Computed values

We ran PBEsol on HSE06 geometries on Ni_La in hexagonal La₂O₃ [P3̄m1] (charge -1, spin 1, about C3v symmetry, nucleus: Ni with 4 O at 2.00 to 2.03 Å, part of the defect and with the most spin) (remark: transition-metal guests' couplings missed their lab check; much of the isotropic part may be the PAW potential's error; the orbital term is left out, and may be large) and found that its A_iso(⁶¹Ni) is 31.2 MHz. When Ni_Hf in zircon-type HfO₄Si (charge -1, spin 3/2, about Cs symmetry, nucleus: Ni with 6 O at 1.99 to 2.13 Å, part of the defect and with the most spin) is calculated with HSE06 hybrid DFT (remark: transition-metal guests' couplings missed their lab check; much of the isotropic part may be the PAW potential's error; the orbital term is left out, and may be large), the A_iso(⁶¹Ni) is 73.2 MHz. We ran r2SCAN on HSE06 geometries on Ni_Al in wurtzite AlN [P6₃mc] (charge -2, spin 1/2, about Cs symmetry, nucleus: Ni with 4 N at 2.06 to 2.18 Å, part of the defect and with the most spin) (remark: transition-metal guests' couplings missed their lab check; much of the isotropic part may be the PAW potential's error; the orbital term is left out, and may be large) and found that its A_iso(⁶¹Ni) is 49.8 MHz. When Ni_Ti in rutile (O₂Ti) (charge -2, spin 1, about D2h symmetry, nucleus: Ni with 6 O at 2.04 to 2.05 Å, part of the defect and with the most spin) is calculated with PBEsol on HSE06 geometries (remark: transition-metal guests' couplings missed their lab check; much of the isotropic part may be the PAW potential's error; the orbital term is left out, and may be large), the A_iso(⁶¹Ni) is 55.6 MHz.